CdBeTe2 in I-42d, (103)-oriented surface
functional: r2SCAN+rVV10
surface energy σ: 0.6 J m⁻²

NaVCl6 in C2/c, (10-2)-oriented surface
functional: r2SCAN+rVV10
remark: perhaps lowered by a distortion
surface energy σ: 0.2 J m⁻²

Cs2SnCl4 in I4/mmm, (112)-oriented surface
functional: r2SCAN+rVV10
surface energy σ: 0.2 J m⁻²

Ag2HgGeTe4 in I-4, (213)-oriented surface
functional: r2SCAN+rVV10
remark: may be polar
surface energy σ: 0.4 J m⁻²

Cu2Al2Te3Se in C2, (101)-oriented surface
functional: r2SCAN+rVV10
surface energy σ: 0.6 J m⁻²

10H-SiC in P3m1, (10-11)-oriented surface
functional: DFT (r2SCAN)
remark: may be polar
surface energy σ: 3.4 J m⁻²
experiment: SiC (hexagonal, P63mc): mean surface energy = 3 J/m²

chalcopyrite CdSiAs2, (110)-oriented surface
functional: r2SCAN+rVV10
surface energy σ: 0.8 J m⁻²

Pb4Bi3 in I-43d, (321)-oriented surface
functional: r2SCAN+rVV10
surface energy σ: 0.5 J m⁻²

SrBe4ZrO7 in P63mc, (11-21)-oriented surface
functional: DFT (r2SCAN)
surface energy σ: 1.7 J m⁻²

SmAcBe2O5 in C2, (11-2)-oriented surface
functional: DFT (r2SCAN)
remark: may be polar
surface energy σ: 1.2 J m⁻²

cubic Ti3Sb, (221)-oriented surface
functional: DFT (r2SCAN)
surface energy σ: 1.6 J m⁻²

PrNi5P2 in Immm, (121)-oriented surface, spin-restricted
functional: DFT (r2SCAN)
surface energy σ: 1.5 J m⁻²

ZnAl5As6 in P31m, (0001)-oriented surface
functional: DFT (r2SCAN)
surface energy σ: 0.9 J m⁻²

MgBeS2 in Pna21, (110)-oriented surface
functional: DFT (r2SCAN)
surface energy σ: 0.6 J m⁻²

NbSbF10 in P-1, (1-11)-oriented surface
functional: r2SCAN+rVV10
surface energy σ: 0.2 J m⁻²

LiYCd2Te4 in P-3m1, (0001)-oriented surface
functional: r2SCAN+rVV10
surface energy σ: 0.3 J m⁻²